Fe5O3F7 (#5)
functional: HSE06
computed direct gap E_g^dir: 1.38 eV

RhPTe (#198)
functional: HSE06
computed direct gap E_g^dir: 1.68 eV
computed band-gap energy (incl. SOC): 1.16 eV
computed minimum direct band gap with spin-orbit coupling: 1.58 eV

Ba2H3At (P-3m1)
functional: HSE06
computed direct gap E_g^dir: 3.38 eV
computed band-gap energy (incl. SOC): 3.08 eV
computed minimum direct band gap with spin-orbit coupling: 3.36 eV

Tl5Nb2S4Cl9 (Immm)
functional: HSE06
computed direct gap E_g^dir: 2.42 eV
computed band-gap energy (incl. SOC): 2.40 eV
computed minimum direct band gap with spin-orbit coupling: 2.40 eV

C17H17N3O2 (Pc)
functional: HSE06
computed direct gap E_g^dir: 3.11 eV
computed band-gap energy (incl. SOC): 3.11 eV

RbLuMgSe3 (#63)
functional: HSE06
computed direct gap E_g^dir: 3.46 eV
computed band-gap energy (incl. SOC): 3.22 eV
computed minimum direct band gap with spin-orbit coupling: 3.31 eV

C16H10BrNO3 (#2)
functional: HSE06
computed direct gap E_g^dir: 2.84 eV
computed band-gap energy (incl. SOC): 2.71 eV

AcPuO4(OH)2 (P-1)
functional: HSE06
computed direct gap E_g^dir: 3.44 eV

C15H16N2S (#2)
functional: HSE06
computed direct gap E_g^dir: 4.20 eV
computed band-gap energy (incl. SOC): 4.05 eV

RbTaSi3O9 (P-6c2)
functional: HSE06
computed direct gap E_g^dir: 6.03 eV
computed band-gap energy (incl. SOC): 5.91 eV
computed minimum direct band gap with spin-orbit coupling: 5.92 eV

CaNb3O8 (#8)
functional: HSE06
computed direct gap E_g^dir: 0.88 eV

YAlSe3 (#6)
functional: HSE06
computed direct gap E_g^dir: 2.51 eV
computed band-gap energy (incl. SOC): 2.44 eV